First-principles data

r2SCAN meta-GGA run on CaMg2Ni9 (R-3m, #166) finished: E_form = -0.13 eV per atom
r2SCAN meta-GGA run on Li3BeH5 (Fm-3m) finished: theoretical smallest direct band-gap energy E_g,dir = 4.57 eV